RPBE gives the V surface vacancy of Si-terminated VSi₂(101̄2) in the C40 structure (most stable termination, unreconstructed) (remark: not checked against measurements; its lowest form is Si vacancy plus Si on V's site; uses lower magnetic states in which it wasn't relaxed; this ideal face wouldn't be stable in equilibrium) an E_f^eff at 300 °C (relative to stoichiometric bulk) of 0.98 eV.
RPBE gives the surface vacancy V_Si on Si/W-terminated WSi₂(110) (C11b phase) (ideal, unreconstructed surface) (remark: not checked against measurements; this ideal face wouldn't be stable in equilibrium; may not be converged with the cell's size) an E_f^eff at 300 °C (relative to stoichiometric bulk) of 1.21 eV.